DFT results

HfZr₂CrC₄ (hafnium zirconium chromium carbide) (space group C2/m, No. 12) (cell parameters taken from HfTi₂CrC₄) was studied in r2SCAN, where its magnetic moment equals 0.2 μB/atom.
Within N12, Zr₃MoSe₆ (zirconium molybdenum selenide) (space group R-3, No. 148) is found to have a density of states within about 0.2 eV of the Fermi level of 0.525 states/eV per atom, a spin polarisation near the Fermi level of -13.96 % and a largest spin moment on one atom of 0.865 μB.